SevenNet-l3i5 (machine-learned potential) gives the (001) surface of K2CdSnS4 (I-42m) (13.4 Å film) a surface energy per unit area of 0.54 J/m2. DFT-PBEsol gives the (100) surface of La4CoTe2 (I4/mmm) (12.1 Å film) a surface energy per unit area of 0.62 J/m2. Experimentally, CdO (Fm-3m) has a mean surface energy of 0.5 J/m² (rough surface enthalpy from heat of dissolution of powder, heat of solution calorimetry). DFT (LDA) gives a (1 1 0) slab of CdO (Pm3̄n) (film 8.8 angstroms in thickness) (remark: doubtful: it includes the strain energy of another functional's geometry) a surface energy per unit area of 0.58 J/m2. DFT-PBEsol predicts that the (010) surface of Y6CuSe3S2 (C2/m) (11.9 Å film) has a surface energy per unit area of 1.12 J/m2. r2SCAN+SOC predicts that the (110) surface of La5CS4 (I4/m) (6.4 Å film) (remark: doubtful: it includes the strain energy of another functional's geometry) has a surface energy per unit area of 0.87 J/m2. DFT-PBEsol predicts that a (0 1 0) slab of TiTaNi₂Si₂ (Amm2) (film 7.9 angstroms in thickness) has a surface energy per unit area of 2.26 J/m2. DFT-r2SCAN gives a (1 1 0) slab of Fe₂PtPdNi₂ (P4/mmm) (film 11.1 angstroms in thickness) a surface energy per unit area of 2.01 J/m2. PET-MAD-S 1.6 (machine-learned potential) gives a (1 0 1) slab of Zr₃Ir (I4̄2m) (film 12.5 angstroms in thickness) a surface energy per unit area of 1.90 J/m2. DFT-PBEsol predicts that a (0 1 0) slab of Sr₂YTaO₆ (P2₁/c) (film 8.8 angstroms in thickness) has a surface energy per unit area of 1.18 J/m2. PET-OMat-S (machine-learned potential) predicts that a (1 1 0) slab of TiVC (I4₁md) (film 4.3 angstroms in thickness) has a surface energy per unit area of 1.98 J/m2. DFT-r2SCAN predicts that the (001) surface of SnN2 (Pa-3) (12.7 Å film) has a surface energy per unit area of 1.65 J/m2. DFT (LDA) gives a (112̄0) slab of BaSrZnAl (R3m) (film 4.5 angstroms in thickness) (remark: doubtful: it includes the strain energy of another functional's geometry) a surface energy per unit area of 0.61 J/m2.